Within HSE06 on r²SCAN geometries, an O atom (bonded to 2 Ga and 1 Zn; 3.22 Å from the defect) at an O vacancy holding one H (charge -1; as H on metal; the missing O was bonded to 1 In and 2 Ga; nearest metals Ga at 1.9 Å, Ga at 1.9 Å, Zn at 3.0 Å, Ga at 3.1 Å and Ga at 3.2 Å) in In-Ga-Zn oxide (amorphous, 1:2:1 metal atomic ratio) (remark: such values missed their lab check; a learned potential made the glass; it may ionize in a larger cell; metals trap two of the electrons, and in HSE06 such forms are almost never as stable as charge +1; includes a lasting rearrangement of the glass) is found to have a ¹⁷O quadrupole coupling constant (C_Q) of -5.18 MHz.

A surface Ir atom (bonded to O and 9 Ir, and to C and Co of the adsorbate; 1.2 Å below the adsorbate-free surface's top heavy atom) beside intact adsorbed Co(CO)3(NO) on Ir(111) slab with a p(2×2) array of O adatoms in threefold fcc positions (¼ monolayer) (areal coverage of 0.98 per square nanometer) was studied in r²SCAN on r²SCAN+rVV10 geometries (remark: partly dissociated, with a bond stretched by over 18%; at best metastable, as a reacted form is lower), where its ground-state QTAIM charge of Ir equals 0.20 e and its atoms-in-molecules (AIM) charge on Ir with the core vacancy present and its charge counted equals 0.04 e.

Within PBEsol, the band of the Si-C stretch of CH2 bonded to C and Si (mixed with the symmetric Si-O stretch of O bonded to two Si; skeletal bend at Si bonded to C, two Cl and O; one mode per cell) at the reacting site after the step O-H* + Si(nPr)Cl3 → O-Si(nPr)Cl2* + HCl on alpha-cristobalite SiO2 (101) surface carrying 4.9 × 10¹⁴ single silanols/cm² (A_cell = 1.6 nm²) (remark: such values missed their lab check in r2SCAN+rVV10; the product may have lower forms) is found to have a harmonic frequency ω of 762 cm-1.

An O interstitial in ordered Hf0.5Zr0.5O2 (space group Pc, #7) (M_tot = 0 μ_B at q = 0, M_tot = 1 μ_B at q = -1) was studied in r²SCAN + one-dimensional multiphonon theory with HSE06 coupling (remark: a lower electronic state was found; one charge is never the lowest (negative U); from an extrapolated curve; such values missed their lab check badly, and real capture can be far faster), where its direct non-radiative multiphonon capture cross-section for electrons at 300 K, defect initially in charge state 0 equals 4.5e-17 cm².